Simulation summary

DFT (r2SCAN) predicts that cubic LaH2 has a density of electronic states g(E) within roughly 0.2 eV on either side of the Fermi level of 0.304 states/eV per atom, a mean Fermi velocity ⟨vF⟩ of 5.341 10⁵ m/s, a VRH shear modulus G of 36.68 GPa, an aggregate Young's modulus Y (VRH) of 92.39 GPa, an elastic constant C11 of 93.52 GPa and an elastic constant C12 of 49.32 GPa.
DFT (PBEsol) predicts that ZnBC (P-6m2) has a density of electronic states g(E) within roughly 0.2 eV on either side of the Fermi level of 0.274 states/eV per atom.
DFT (LDA) predicts that NaGaS2 (P-6m2) has a density of electronic states g(E) within roughly 0.2 eV on either side of the Fermi level of 0.558 states/eV per atom.
SCAN predicts that Ce2SbO2 (I4/mmm) (at the lattice parameters of Ce2BiO2) has a density of electronic states g(E) within roughly 0.2 eV on either side of the Fermi level of 1.054 states/eV per atom, a spin polarization ratio near the Fermi energy of 72.36 % and a maximum local spin moment of 0.681 Bohr magnetons.
DFT (PBE) gives Ni2CuAl3 (P4mm) (ε_[001] = +0.8%, uniaxial) a density of electronic states g(E) within roughly 0.2 eV on either side of the Fermi level of 0.352 states/eV per atom.
AM05 gives Au3Cd (Pm-3m) (under 3 GPa) a density of electronic states g(E) within roughly 0.2 eV on either side of the Fermi level of 0.305 states/eV per atom.
rev-vdW-DF2 predicts that Ge (R-3m) has a density of electronic states g(E) within roughly 0.2 eV on either side of the Fermi level of 0.407 states/eV per atom and a mean Fermi velocity ⟨vF⟩ of 7.257 10⁵ m/s.
DFT (PBEsol) gives PtNi3 (Pmmm) (ε_[010] = +2.4%, uniaxial) a density of electronic states g(E) within roughly 0.2 eV on either side of the Fermi level of 1.571 states/eV per atom, a spin polarization ratio near the Fermi energy of -71.94 %, a maximum local spin moment of 0.728 Bohr magnetons, a ΔE vs. the undeformed cell of 3.171 meV/atom and an axial stress under uniaxial loading (tensile positive) of 4.002 GPa.
WC predicts that ZrTiSiGe (Pmm2) (+3% uniaxial strain along [100], other dimensions held) has a density of electronic states g(E) within roughly 0.2 eV on either side of the Fermi level of 0.542 states/eV per atom and a mean Fermi velocity ⟨vF⟩ of 3.529 10⁵ m/s.
TPSS predicts that GaY2BAs4 (Pm) has a density of electronic states g(E) within roughly 0.2 eV on either side of the Fermi level of 0.157 states/eV per atom.
r2SCAN+rVV10 gives TaSi3C2Ge2 (P3m1) a density of electronic states g(E) within roughly 0.2 eV on either side of the Fermi level of 0.342 states/eV per atom.
LDA (VWN) predicts that Re3B (Cmcm) has a density of electronic states g(E) within roughly 0.2 eV on either side of the Fermi level of 0.558 states/eV per atom.
DFT (PBE) predicts that CuSnZn2O4 (C2/m) has a density of electronic states g(E) within roughly 0.2 eV on either side of the Fermi level of 0.212 states/eV per atom.
PBE+SOC gives a 2D form of TiSSe a density of electronic states g(E) within roughly 0.2 eV on either side of the Fermi level of 0.259 states/eV per atom.
RPBE+D3 gives CaMgCuO3 (Imm2) (under 12 GPa) a density of electronic states g(E) within roughly 0.2 eV on either side of the Fermi level of 0.115 states/eV per atom.
DFT (PBE) gives Sr2N (R-3m) a density of electronic states g(E) within roughly 0.2 eV on either side of the Fermi level of 0.331 states/eV per atom and a mean Fermi velocity ⟨vF⟩ of 4.581 10⁵ m/s.